First-principles data

According to transition-state theory on ωB97M-V//r2SCAN+rVV10, the reaction O-[C3H9Si]* + AlCl3 → O-AlCl2* + [C3H9Si]Cl at a full inhibitor layer of (dimethylamino)trimethylsilane (bound by SiMe3(NMe2) + H* → SiC3H9* + C2H7N; 2.8 per nm²) on non-crystalline SiO$_2$ with 4.1 surface OH groups per square nanometer (1.45 nm² periodic slab, gas held at 10 Pa) (remark: not checked against measurements; one patch of a glass that a learned potential made; the slab has a lower form; with estimated vibrations) has an Arrhenius activation energy of the surface reaction starting from the adsorbed state at 250 °C of 1.07 eV, a lg(k/s⁻¹) for the reaction starting from the adsorbed state, 250 °C of 2.4, a log10 of the backward rate constant (s⁻¹) at 250 °C of 6.5 and a base-10 logarithm of the reactive sticking coefficient, 250 °C of -7.1.
At the LAK on r2SCAN geometries level, an In atom (bonded to 5 O at 2.09 to 2.25 Å) in amorphous InGaZnO4 (defect-free, quenched sample 2) (remark: such values missed their lab check, which had only other elements; a learned potential made the glass) shows a QCC C_Q for In-115 of 301 MHz.
According to HSE06 (partly with r2SCAN force constants) + T-matrix and Boltzmann transport, Al$_\text{In}$ in bixbyite diindium trioxide (S$_6$ site of the In sublattice, no net charge, 1x10^20 defects per cm^3) (remark: the same calculation in r2SCAN missed its lab check) has a relative lowering of the 300 K lattice thermal conductivity of 5.1 % and an increase in thermal resistivity at 300 K of 4.2 m K/kW.
According to ωB97X-D3(BJ), gaseous Mg(allyl)⁻ (singlet, anion of: (allyl)magnesium) has a zero-point energy of 1.830 eV.
According to transition-state theory on r2SCAN+rVV10, the reaction Si(nPr)Cl3 → SiC3H7* + Cl* + Cl* + Cl* (in which further bonds part too; Si(nPr)Cl3 = trichloro(propyl)silane) on Mo (110), bare (1.12 nm² periodic slab, gas held at 10 Pa) (remark: this method missed its lab check on sticking probabilities; an upper limit; no saddle was found) has a base-10 logarithm of the reactive sticking coefficient, 250 °C of 0.0.
According to rev-vdW-DF2, O3 adsorbed on Rh(111) precovered with 9.9 O per nm² (1.01 nm² cell) (remark: the layer rearranges into a higher form than its reference, and a lower one may exist; it may split as it lands; the search may have missed a lower arrangement of the layer) has a d(O_ads–Rh_surf), shortest of 1.98 Å and a length of the O–O bond in the adsorbed state of 1.41 Å.
At the HISS level, an O vacancy with added F near the interface of amorphous HfO2 on amorphous SiO2 (0.3 Å into the amorphous HfO2 from interface 1) (remark: one site in one model; its depth differs with its charge; the same calculation in HSE06 missed its lab check) shows a +1/-1 trap level above the valence band edge of amorphous HfO$_2$ of 4.29 eV.
At the B3LYP-D4/C-PCM with no outer waters level, the [MoOF$_5$]²⁻ anion in water (doublet state, octahedral geometry) shows a largest harmonic wavenumber of 950 1/cm.
According to HSE06 on r2SCAN geometries, the 90° Shockley partial in aluminium antimonide (F$\bar{4}$3m, No. 216) (Burgers vector 1/6⟨112⟩, line along ⟨110⟩, glide plane (111), core structure: glide set, with the single-period reconstruction, dipole array with cores 21 Å apart) (remark: not checked against measurements; the cell has little or no gap, so it may not be converged; an electronic state is unsure) has a total energy per unit length of dislocation line, E$_{core}$ + E$_{el}$ + E$_{SF}$, Al/Sb core average of 0.502 eV/Å.
At the ωB97M-V//ωB97X-D3(BJ) level, the gas-phase dissociation GeCl3(OEt)⁺ → GeCl2(OEt) + Cl⁺ (remark: not checked against measurements; the ion is at best metastable) shows a 0 K dissociation energy of 6.80 eV.
According to r²SCAN, a Zn atom (bonded to 5 O at 1.97 to 2.30 Å) in amorphous In-Ga-Zn oxide (In:Ga:Zn = 2:2:1) (defect-free, quenched sample 4) (remark: such values missed their lab check; a learned potential made the glass) has a ⁶⁷Zn C_Q of 18.0 MHz and an asymmetry parameter η of the electric field gradient tensor of 0.19.
According to transition-state theory on rev-vdW-DF2//r2SCAN+rVV10, tricarbonyl(cycloheptatriene)molybdenum adsorbed on a full inhibitor layer of aniline (bound by aniline → C6H6N* + ½ H2; 2.0 per nm²), less one molecule per cell, on W (110), bare (A = 1.48 nm² per cell) (remark: not checked against measurements; the adsorbed molecule has taken so much charge that it has all but reacted; with estimated vibrations) has an E$_a$(molecular desorption, 250 °C) in the Arrhenius rate law of 5.44 eV, a common logarithm of k$_{des}$ in s⁻¹ for the molecularly adsorbed species leaving intact at 150 °C of -43.2, a common logarithm of k$_{des}$ in s⁻¹ for the molecularly adsorbed species leaving intact at 250 °C of -30.8 and a common logarithm of k$_{des}$ in s⁻¹ for the molecularly adsorbed species leaving intact at 350 °C of -22.4.
At the CCSD(T)//PBE0-D3(BJ) level, the gas-phase reaction P(NEt2)3 → PH(NEt2)2 + EtN=CHMe (remark: not checked against measurements) shows a reaction enthalpy at 298 K of 88.5 kJ/mol.
At the HSE level, O$_2$ occupying one selenium site in suspended monolayer InSe (remark: a lower bound, as the guest's own compounds aren't counted; not checked against measurements) shows a formation energy of the neutral defect under In-rich conditions, with μ_O referenced to O$_2$ gas of -3.61 eV and a formation energy of the neutral defect under Se-rich conditions, with μ_O referenced to O$_2$ gas of -2.32 eV.
At the GGA-PBEsol level, wurtzite Al0.75Sc0.25N with La on 8.33% of the cation sites ((0001) film at +3% biaxial strain, one quasi-random Al32Sc12La4N48 cell) (remark: the same calculation in r2SCAN+rVV10 missed its lab check) shows an ε$_∞$,⊥ of 5.83 and an ε$_∞$,∥ of 6.09.
According to ωB97X-D3(BJ), gaseous Si2H5(NiPr2)⁻ (doublet, anion of: (diisopropylamino)disilane) (remark: the ion is at best metastable) has a lowest integrated Hirshfeld spin density on a single CH$_3$ group of 0.00, a highest Hirshfeld spin population on one CH$_3$ group of 0.02, a lowest integrated Hirshfeld spin density on a single CH group of 0.01, a highest Hirshfeld spin population on one CH group of 0.02, a N Hirshfeld spin population of 0.09 and a Hirshfeld group spin population ρ$_{spin}$(SiH$_2$) of 0.34.
At the r²SCAN level, an extra La atom in hydrogenated amorphous silicon, with 10% H (charge +1, mean over cells' lowest sites) (remark: this method missed its lab check; a learned potential made the glass) shows a first-neighbour distance of the La atom of 2.74 Å.
According to r²SCAN, one added water molecule (whole or as two hydroxyls) in amorphous Ga2O3 (at a site beside a void where it rests at charge 0 as two hydroxyls, with O bonded to Ga at 1.90 Å, Ga at 1.92 Å, and O bonded to Ga at 1.87 Å, Ga at 2.25 Å, Fermi level at the conduction band minimum, against water vapour) (remark: a learned potential made the glass; not checked against measurements, and a related check on crystals missed; without dispersion; one site in one model) has a formation energy at charge 0 of -1.40 eV.
At the RPBE//rev-vdW-DF2 level, Ru(CH2C(CH)CH2) adsorbed on Ru/Si-terminated CsCl-type RuSi(110) (remark: the same calculation in rev-vdW-DF2 missed its lab check) shows a formation energy relative to Ru(s), CH$_4$(g) and H$_2$(g) of 6.19 eV.
At the r2SCAN+rVV10 level, the etch step *ZrF + HF(g) → *ZrF-F + H (on 1 O) (HF splitting its H-F bond; once the site has reacted with 1 HF) on clean m-ZrO$_2$($\bar{1}$11) (surface area of 1.33 nm² per cell) (remark: the saddle covers only a later part of the step) shows a net Bader charge on the reacting Zr atom at the saddle point of 2.73 e, a net Bader charge on the reacting O atom at the saddle point of -1.31 e, a net Bader charge on the reacting F atom at the saddle point of -0.77 e and a net Bader charge on the reacting H atom at the saddle point of 0.62 e.
According to HISS, an O vacancy near the interface of amorphous HfO$_2$ on single-layer WSe$_2$ (within a-HfO$_2$, 4.2 Å beyond interface 2, first shell of 3 Hf) (remark: one site in one model; one charge is only metastable; a nearby site is lower; a lower state of another sort isn't counted; a lower structure may be missing; the same calculation in HSE06 missed its lab check) has a +2/+1 transition energy above the valence-band top of single-layer WSe$_2$ of 2.25 eV.
At the optB86b-vdW level, a stack of α-In2Se3-type In2S3 (fourfold side up), α-In2Se3-type In2S3 (fourfold side down) and α-In2Se3-type In2S3 (fourfold side down) (bottom to top) in AcBbA BcCaB CaAbC stacking (site letters run upward through the stack, cations lowercase and anions uppercase) (remark: not checked against measurements; rough, as the gap is nearly or fully closed) shows a binding energy per interface between layers of 19.47 meV Å⁻², an electrostatic potential of the top vacuum region relative to the bottom one of -1011.9 mV and an OOP 2D polarization (positive when pointing up) of -8.960 pC/m.
At the r2SCAN+rVV10 level, polar orthorhombic (Pca21) HfO2 with Ca on 3.12% of the cation sites and compensating vacancies on 1.56% of the O sites ((001) film at -1% biaxial strain, one quasi-random Hf31CaO63 cell) shows a Q$_{Bader}$(Ca), mean of 1.57 e, a Q$_{Bader}$(Hf), mean of 2.73 e and a Q$_{Bader}$(O), mean of -1.37 e.
At the rev-vdW-DF2 level, the reaction IrF* → Ir* + F* on Al/Ir-terminated IrAl(110) (remark: this method puts whole depositions too far uphill) shows a reaction energy for separately adsorbed reactants and products of 0.19 eV.